DFT results

r2SCAN ΔSCF gives an O atom (neighbours Ga at 1.89 Å (which has 4 O), In at 2.05 Å (5 O), In at 2.22 Å (5 O); 1.94 Å from the defect) at an O vacancy holding one H (charge -1; as H on metal; the missing O was bonded to 2 In and 1 Ga; nearest metals Ga at 2.1 Å, Ga at 2.3 Å, In at 2.6 Å, In at 2.8 Å and In at 3.5 Å) in amorphous InGaZnO4 (remark: not checked against measurements; a learned potential made the glass; it may ionize in a larger cell; metals trap two of the electrons, and in HSE06 such forms are almost never as stable as charge +1; without the cell's charged background, about 0.2 eV higher per unit of positive charge) an O 1s XPS binding energy shift vs. the mean over O atoms in the defect-free film of -0.09 eV.